Simulation summary

KCuHfS$_3$ [Cmcm, orthorhombic], gap: HSE06, wavelength: 589, thickness: 500 by r²SCAN -> calculated Kane parameter E$_p$ for the transition across the lowest direct bandgap 0.13 eV
Cu$_3$Nb$_2$O$_8$ [P$\bar{1}$, triclinic], double counting: following, bands: pbesol, kelvin: 600 by PBEsol+DMFT at 600 K with no U on the anions -> share of the density of states projected onto magnetic ions at the poorer gap edge in dynamical mean-field theory (0 if there is no gap or a wide band sets it) 33 %
(001) HfZr$_4$C$_4$ surface [I4/m, tetragonal] by r²SCAN -> E$_{vac}$ − E$_F$ 3.48 eV
Ca$_3$Si$_2$P$_4$ [P2$_1$/c, monoclinic] by diffusion Monte Carlo on cohesion (with LDA's fixed nodes, against r2SCAN) -> diffusion Monte Carlo correction to the cohesive energy -0.18 eV per atom
Sc$_3$AsN [Cmcm, orthorhombic] by r²SCAN -> ΔE$_f$ -1.50 eV per atom
Ni$_2$O(PO$_4$) [I4$_1$/amd, tetragonal] by r²SCAN (remark: the magnetic order is undecided) -> magnetic moment 0.00 μ_B/atom
BaBe$_2$(PO$_4$)$_2$ [P$\bar{3}$m1, trigonal] by r2SCAN0 -> magnetic moment 0.00 μ_B/atom
Sm4InS2 [Cmcm], U: 9, valence: 3 by r2SCAN+U, with Sm³⁺ and U = 9 eV -> position of the highest occupied 4f level (r2SCAN+U) -8.8 eV, lowest empty 4f level in r2SCAN+U 1.3 eV